Simulation summary

DFT (LDA) predicts that Ga₅AlHf₂ (space group Cmmm) (remark: doubtful: it includes the strain energy of another functional's geometry) has a formation energy of -0.4 eV/atom.
SevenNet-l3i5 (machine-learned potential) predicts that Cu on the Ge site (Cu_Ge) in GeS₂ (space group I4̄2d) (1-in-10 replacement) has an energy of substitution of 2.7 eV.
HISS gives a neutral Cu interstitial in MnSn4Te5 (space group I4) (30-atom cell) (remark: not the ground state; doubtful: the moment doesn't fit the electron count, so bands are partly filled on this k-mesh) a theoretical gap between the highest occupied and lowest unoccupied levels of 0.000 eV, a total magnetic moment per cell of 15.5 Bohr magnetons and a largest on-site spin moment of 4.684 Bohr magnetons.
r2SCAN+D3(BJ) predicts that Te on the Br site (Te_Br) in Y₂O₂BrI (space group P4mm) (1-in-4 replacement) has an energy of substitution of 3.0 eV.
PBEsol+DMFT gives Ru on the Al site (Ru_Al) in CsCl-type AlFe (1-in-16 replacement) a maximum PM-phase persistent d-shell moment of 0.562 Bohr magnetons and a maximum short-time (τ = 0) d-shell moment of 1.755 Bohr magnetons.
DFT-PBEsol gives the Ni₄PdFe (1 1 0) surface (space group C2/m) (12.8 Å slab) an avg. NN distance rNN of 2.425 angstrom, a film thickness measured between the outermost atomic centers of 11.46 angstrom and a minimum interatomic distance of 2.366 angstrom.
DFT-r2SCAN predicts that a neutral vanadium antisite on the Fe site in FeVSb (space group P6₃/mmc) (36-atom simulation cell, with respect to the elemental phases) (remark: doubtful) has a formation energy E_f of -1.2 eV.
DFT-r2SCAN predicts that FeBe₄Si (space group F4̄3m) has a lattice parameter along the a axis of 5.810 angstrom.
LDA+U gives SnTiSi₂O₈ (space group Pmmm) a me* of 0.89 m₀.
r2SCAN+rVV10 predicts that CoBa₂B₂O₆ (space group C2/m) (remark: not the ground state) has a theoretical band gap Eg of 1.5 eV.
optPBE-vdW gives As on the N site (As_N) (4-fold site) in Ta₄N₅ (space group I4/m) (1-in-20 replacement) an electronic DOS in a window of about ±0.4 eV centered on the Fermi energy of 0.287 states/eV per atom.
vdW-DF3-opt1 predicts that a thin film exposing the (112̄0) face of ScLaP₂ (approximately 12 Å thick, indexed in the ordered unit cell, with Y on the outermost La sites) has a work function φ of 4.1 eV.
DFT-r2SCAN predicts that the (010) surface of SrZn2Al5 (space group Immm) (14.6 Å film) has an electronic DOS in a window of about ±0.2 eV centered on the Fermi energy of 0.352 states/eV per atom.
optB86b-vdW gives the (101) surface of CaZn4Al2 (space group I4/mmm) (4.1 Å film) (remark: doubtful: it includes the strain energy of another functional's geometry) a specific surface energy of 1.0 J/m^2.
DFT-PBEsol predicts that Se on the S site (Se_S) (4-fold site) in CdPb₂S₃ (space group Imm2) (1-in-15 replacement) has an energy of substitution of 0.1 eV.
PBEsol+SOC predicts that Rh₂LaSi₂ (space group Fmmm) has an electronic DOS in a window of about ±0.4 eV centered on the Fermi energy of 0.526 states/eV per atom.